DFT results

Task: estimate the HSEsol result for cubic ordered Al0.75In0.25N (space group #215) (remark: doubtful: it includes the strain energy of another functional's geometry).
Answer: energy of mixing from AlN and InN in the F-43m structure 52.11 meV/atom